{"formula": "wurtzite aluminium nitride", "sg": "P63mc", "case": "H-Ge pair (H(i)–Ge(Al)), charge +1, spin 1/2, about Cs symmetry, nucleus: Ge with 4 N at 1.87 Å, part of the defect, 2.52 Å from the atom with the most spin", "xc": "HSE", "remark": "this charge is never the stable one; the isotropic part lacks core polarization", "⁷³Ge Fermi contact hyperfine interaction [MHz]": -3.25, "⁷³Ge dipolar hyperfine constant T (A∥ = a_iso + 2T) [MHz]": -0.27}
{"formula": "diamond-cubic germanium", "case": "W at a substitutional site (W(Ge)), at the measured lattice, charge -1, spin 1/2, about D2d symmetry, nucleus: Ge with 4 Ge at 2.45 Å, 8.01 Å from the atom with the most spin, mean of 4 alike", "xc": "HSE", "remark": "the isotropic part lacks core polarization", "⁷³Ge Fermi contact hyperfine interaction [MHz]": -0.73, "⁷³Ge dipolar hyperfine constant T (A∥ = a_iso + 2T) [MHz]": -0.07}
{"formula": "rutile germanium oxide", "sg": "P42/mnm", "case": "Ag replacing Ge (Ag(Ge)), charge 0, spin 1/2, about D2h symmetry, nucleus: Ge with 6 O at 1.82 to 1.92 Å, 3.48 Å from the atom with the most spin, mean of 4 alike", "xc": "PBEsol on HSE06 geometries", "remark": "the isotropic part lacks core polarization", "⁷³Ge Fermi contact hyperfine interaction [MHz]": -4.73, "⁷³Ge dipolar hyperfine constant T (A∥ = a_iso + 2T) [MHz]": -0.42}